Simulation summary

Formula  Symmetry  Method  Result
Y3Sc2Cu3  Immm  r²SCAN  C11 117 GPa; C12 43.8 GPa; C13 49.3 GPa; C22 114 GPa; C23 36.1 GPa; C33 119 GPa
triclinic Ti3TaO8  P1  r2SCAN+U  effective mass of electrons 7.10 m₀
tetragonal Na2Li2SeS  P4mm  r²SCAN  conduction-band effective mass parallel to the ab plane 0.33 m₀; m_e* along c 0.29 m₀
rhombohedral KNaAl2H8  R-3m  HSE06  calculated band gap 5.93 eV